First-principles data

r2SCAN predicts that the (100) facet of orthorhombic Cr₃Mo₂O₁₂ in Pbcn (remark: may be polar) has an E_surf of 1.18 J m-2.

r²SCAN+U predicts that the (021) facet of monoclinic Ti₂TaO₆ in C2/m has an E_surf of 1.08 J m-2.

r²SCAN+rVV10 predicts that the (021) facet of orthorhombic SiC₂H₃F₃ in Pma2 has an E_surf of 0.10 J m-2.

r2SCAN gives the (031) facet of orthorhombic Zr₆Ni₇Sn₆ in C222 an E_surf of 1.88 J m-2.